Simulation summary

InMg4Pd3 (space group P4/mmm, No. 123) (uniaxially strained by +1.2% along [001]) was studied in r2SCAN, where its cell volume per atom equals 17.1 Å³ per atom. ordered AgAlS1.5Te0.5 (space group C2, No. 5) was studied in PBEsol, where its cell volume per atom equals 22.7 Å³ per atom. Co3Pt4Cu5 (space group P3m1) was studied in r2SCAN+rVV10, where its N(E) within ~0.4 eV of EF equals 0.650 states/eV per atom, its spin polarization near the Fermi level equals -30.57 % and its largest on-site spin moment equals 2.099 μ_B. Within LDA, Ga8RuU2 (space group P4/mmm, No. 123) (uniaxially strained by +2.4% along [001], zero transverse strain) (remark: not the ground state; doubtful) is found to have a net spin moment of 0.27 μB per atom.